First-principles data

crystal	symmetry	case	theory	remark	result
MoSi2	#139	magnesium diffusion by exchange with a vacancy, Si-site substitutional–vacancy pair, vacancy also on the Si site	r²SCAN	-	Bader charge of Mg in the lowest-energy configuration 1.58 e; μ(Mg) in the lowest-energy state 0 μ_B; relaxation volume in the lowest-energy state 3.1 Å³; closest Mg-Si contact in the lowest-energy structure 2.57 Å; closest Mg-Mo contact in the lowest-energy structure 2.62 Å
zinc-blende GaAs	F-43m	B on Ga's site next to Mg on Ga's site, charge -1, atom: Mg with 4 As at 2.54 to 2.56 Å, part of the defect	r²SCAN	-	net Bader charge on Mg in the ground state 1.53 e
ordered Hf0.5Zr0.5O2	#7	Mg_Hf–C_O complex, polar orthorhombic phase, Hf and Zr in alternate (001) planes, charge -2, on the O site with 2 Hf at 2.04 to 2.14 Å and 1 Zr at 2.17 Å, atom: Mg with 6 O at 1.98 to 2.40 Å and 1 C at 2.21 Å, part of the defect	r²SCAN	-	net Bader charge on Mg in the ground state 1.69 e
Ti2CN	#141	magnesium interstitial migration, atomically ordered alloy	r²SCAN	-	Bader charge of Mg in the lowest-energy configuration 1.58 e; μ(Mg) in the lowest-energy state 0 μ_B; relaxation volume in the lowest-energy state 19.7 Å³; closest Mg-N contact in the lowest-energy structure 1.90 Å; closest Mg-C contact in the lowest-energy structure 1.99 Å; closest Mg-Ti contact in the lowest-energy structure 2.20 Å
Ni3Si	Pm-3m	Mg on Si's site	r²SCAN	-	partial charge on magnesium from Bader analysis 1.59 e; atomic magnetic moment of magnesium 0.02 μ_B; V_rel 4.5 Å³; shortest Mg-Ni interatomic distance 2.51 Å
single interstitial Mg atom in a-Ir45Ta55	-	starting positions at the largest voids, after relaxation, mean over sites	r²SCAN	a learned potential made the glass	Bader charge of Mg at the saddle point of the lowest-barrier hop 1.53 e; atomic volume of Mg from Bader analysis, saddle point of the easiest hop 5.1 Å³; Mg magmom at the transition state of the easiest hop 0 μ_B; shortest interatomic distance to Mg at the saddle point of the minimum-barrier jump 2.43 Å
Mg_i in a-SiCN:H ([H] = 21 at.%)	-	defect charge 0, ensemble average over cells	r²SCAN	the glass is a bond-switching model	Bader charge on the magnesium (Mg) atom at the migration transition state 1.70 e; total spin moment at the transition state (TS) of the hop 0.0 μ_B; nearest-neighbor distance of Mg at the transition state of migration 1.92 Å; elastic strain energy of the glass network at the migration transition state 3.54 eV
Ni2Si	#62	magnesium interstitial migration, b is the shortest and c the longest lattice vector	r²SCAN	-	q_Bader(Mg) at the transition state 1.59 e; μ(Mg) at the transition state 0 μ_B; saddle-point relaxation volume 25.0 Å³; shortest Mg–Ni separation in the transition-state geometry 2.21 Å; shortest Mg–Si separation in the transition-state geometry 2.36 Å